First-principles data

gaseous SiH2FBr⁻, doublet, anion of: bromofluorosilane; ωB97X-D3(BJ); distance between the central Si atom and a coordinating H atom: 1.496 Å; internuclear separation R(Si–F): 1.693 Å; internuclear separation R(Si–Br): 2.602 Å; angle between the Si–Br and Si–F bonds: 165 degrees; angle between the Si–Br and Si–H bonds: 90 degrees; angle between the Si–F and Si–H bonds: 99 degrees
intermediate in the aqueous cleavage of the Si-H bond of Si(SiH3)(OH)2-H (a cluster model of silicon) by HF, 3 further explicit waters, etchant at 1 mol/L, associative path; at this point: adduct; B3LYP-D4/C-PCM; Si–H distance to the leaving group: 1.490 Å; d(Si–F) of the new bond: 1.787 Å; angle of the new bond relative to the bond to the leaving group: 88 degrees
gaseous SiH2Et2, name: diethylsilane; ωB97X-D3(BJ); distance between the central Si atom and a coordinating H atom: 1.493 Å; distance between the central Si atom and a coordinating C atom: 1.876 Å; angle between two Si–C bonds: 111 degrees; angle between the Si–C and Si–H bonds: 109 degrees; angle between two Si–H bonds: 108 degrees
second transition state in the aqueous cleavage of the Si-H bond of Si(OH)F2-H by F⁻, 3 further explicit waters, etchant at 1 mol/L, associative path; at this point: Si-O forms, Si-H breaks and 3 H transfers; B3LYP-D4/C-PCM; Si–H distance to the leaving group: 1.635 Å; imaginary frequency magnitude: 622 cm-1; internuclear distance of the nascent Si–O bond: 1.767 Å; ∠(incoming group···central atom–leaving group): 91 degrees